Compound, Symmetry, Functional, Mixing enthalpy with respect to I4/mmm MoGe2 and I4/mmm VGe2 [meV/atom]
orthorhombic VMoGe4, "Cmmm, No. 65", PET-OMAD-S (machine-learned potential), 2.055